Calculated properties

r2SCAN+rVV10, against HSE06's band edges predicts that substitutional iron on the arsenic site (Fe_{As}) in hatchite (TlAgPbAs2S5) has a defect's donor level, below the conduction-band bottom of 1.66 eV, a defect's acceptor level, above the valence-band top of 1.47 eV and a defect's deepest level, from the nearer band edge of 0.65 eV.
r2SCAN, against HSE06's band edges predicts that substitutional copper on the gallium site (Cu_{Ga}) in β-Ga2O3 has a defect's donor level, below the conduction-band bottom of 3.70 eV, a defect's acceptor level, above the valence-band top of 2.65 eV and a defect's deepest level, from the nearer band edge of 1.53 eV.